DFT results

## Cu2CoSnSe4 in I-4
r²SCAN shifted to the HSE06 gap results
long-wavelength limit of the optical refractive index n<sub>∞</sub>: 3.36
ε<sub>inf</sub>: 11.3
index of refraction at 589 nm: 3.60
double refraction at long wavelengths: 0.030
double refraction for 589 nm light: 0.703
direct absorption edge (α = 1 μm⁻¹): 1.17 eV

## trigonal Ba<sub>2</sub>H<sub>3</sub>I in P-3m1
r²SCAN shifted to the HSE06 gap results
long-wavelength limit of the optical refractive index n<sub>∞</sub>: 2.02
ε<sub>inf</sub>: 4.09
index of refraction at 589 nm: 2.10
double refraction at long wavelengths: 0.026
double refraction for 589 nm light: 0.043
Abbe value: 17